Computed values

## amorphous HfO2 with 6.7 F per nm², reaction Ru(dmbd)(CO)3 → Ru(dmbd)(CO)2* + CO (Ru(dmbd)(CO)3 = tricarbonyl(2,3-dimethylbutadiene)ruthenium), 1.19 nm² cell, gas at 10 Pa
transition-state theory on r²SCAN+rVV10 results
remark: not checked against measurements; one patch of a glass that a learned potential made; the slab has a lower form
−k$_{B}$ d ln k$_{des}$/d(1/T) of the gaseous product at 250 °C: 0.48 eV
log10 of the prefactor of desorption of the gaseous product in s⁻¹ at 250 °C: 15.7
log10 of the rate coefficient for desorption of the gaseous product in s⁻¹ at 250 °C: 11.1

## non-crystalline SiO$_{2}$ with 4.1 surface OH groups per square nanometer, reaction C2F3O2* + H2O → CF3COOH + OH* at a full inhibitor layer of CF3COOH (bound by CF3COOH + OH* → C2O2F3* + H2O; 3.4 per nm²), A = 1.45 nm², P = 10 Pa
transition-state theory on optB88-vdW//r²SCAN+rVV10 results
remark: r2SCAN+rVV10 missed its lab check on layers' densities and losses; one patch of a glass that a learned potential made; the slab has a lower form; with estimated vibrations
−k$_{B}$ d ln k$_{des}$/d(1/T) of the gaseous product at 250 °C: 0.86 eV
log10 of the rate coefficient for desorption of the gaseous product in s⁻¹ at 250 °C: 9.0